Si(100)-(2×1), with one OH and one H on each dimer, and every OH on the same side of the row, reaction O-H* + O-Si(SiCl3)Cl2* → (O)2Si(SiCl3)Cl* + HCl (later ligand exchange; following O-H* + Si2Cl6 → O-Si(SiCl3)Cl2* + HCl; the grafted Si is bonded to one O of the surface; SiCl3 = trichlorosilyl), 1.18 nm² cell by HSE06-D3(BJ)//r2SCAN+rVV10 (remark: r2SCAN+rVV10 missed its lab check on barriers; may be largely strain) → reaction barrier 1.16 eV, ΔE‡_rev (adsorbed products) 0.32 eV